Calculated properties

When the scandium manganese aluminum silicide Sc3MnAl3Si2 (space group No. 189) is calculated with r2SCAN (remark: not the ground state), the density of states within about 0.2 eV of the Fermi energy is 0.578 states/eV per atom, the spin polarisation near the Fermi level is -46.37 % and the max. atomic spin moment ms is 2.708 μ_B.
We ran optB88-vdW on the (10-10) surface of HfNiGa (space group P-62m) (17.6 Å film) and found that its density of states within about 0.2 eV of the Fermi energy is 0.508 states/eV per atom.
When the (311) facet of Pt (3.5-Å-thick slab) is calculated with r2SCAN+SOC, the density of states within about 0.2 eV of the Fermi energy is 1.580 states/eV per atom.
We ran HISS on the Ta-Pd compound Ta5Pd (space group No. 123) and found that its density of states within about 0.2 eV of the Fermi energy is 0.739 states/eV per atom.
When a (0001) film of Ni2Sn3 (about 12 Å thick, with Al for the outermost Sn) is calculated with LDA (remark: doubtful), the density of states within about 0.2 eV of the Fermi energy is 0.482 states/eV per atom.
When the (11-20) facet of Ba-Pt-Al compound Ba2Pt2Al (space group No. 166) (6.5-Å-thick slab) is calculated with HISS (remark: doubtful), the density of states within about 0.2 eV of the Fermi energy is 0.546 states/eV per atom.
We ran SG4 on the (100) facet of Ti-Ni-Al compound TiNi2Al5 (space group No. 139) (5.9-Å-thick slab) and found that its density of states within about 0.2 eV of the Fermi energy is 0.489 states/eV per atom.
When the Ti-Ta-Mo compound TiTaMo3 (space group No. 42) is calculated with PBEsol, the density of states within about 0.2 eV of the Fermi energy is 0.904 states/eV per atom, the Hill-averaged shear modulus GH is 81.44 GPa, the E_VRH is 217.9 GPa, the ν (Hill average) is 0.338, the polycrystalline longitudinal elastic wave velocity vl is 5.535 km/s and the speed of sound (shear waves, polycrystal) is 2.738 km/s.
We ran PBEsol on the (11-20) facet of hafnium tantalum niobium nitride HfTa2NbN4 (space group No. 156) (4.5-Å-thick slab) and found that its density of states within about 0.2 eV of the Fermi energy is 0.672 states/eV per atom.
We ran PBEsol on the Co-Pd-Ni compound CoPdNi (space group No. 12) and found that its density of states within about 0.2 eV of the Fermi energy is 0.938 states/eV per atom, its spin polarisation near the Fermi level is -69.61 %, its Hill-averaged shear modulus GH is 94.40 GPa, its E_VRH is 247.3 GPa, its max. atomic spin moment ms is 1.887 μ_B and its ν (Hill average) is 0.310.
When the (110) facet of indium nickel germanide InNiGe (space group No. 216) (10.4-Å-thick slab) is calculated with LDA, the density of states within about 0.2 eV of the Fermi energy is 0.490 states/eV per atom.
When the (100) facet of Zr-Zn-Al compound Zr2ZnAl (space group No. 139) (10.7-Å-thick slab) is calculated with TASK, the density of states within about 0.2 eV of the Fermi energy is 0.820 states/eV per atom.
We ran r2SCAN on the (100) facet of Mg-Y-Al compound MgYAl4 (space group No. 71) (8.9-Å-thick slab) and found that its density of states within about 0.2 eV of the Fermi energy is 0.515 states/eV per atom.
We ran r2SCAN on the (010) surface of La2RhGa (space group P21/m) (3.9 Å film) and found that its density of states within about 0.2 eV of the Fermi energy is 0.956 states/eV per atom.
We ran r2SCAN on the Mn-Al compound Mn4Al3 (space group No. 139) and found that its density of states within about 0.2 eV of the Fermi energy is 0.774 states/eV per atom, its Hill-averaged shear modulus GH is 127.1 GPa, its E_VRH is 313.1 GPa, its second-order elastic constant C11 is 317.0 GPa, its second-order elastic constant C12 is 141.7 GPa and its second-order elastic constant C13 is 147.9 GPa.
When the (100) facet of iridium boride IrB2 (space group No. 59) (6.3-Å-thick slab) is calculated with r2SCAN, the density of states within about 0.2 eV of the Fermi energy is 0.224 states/eV per atom.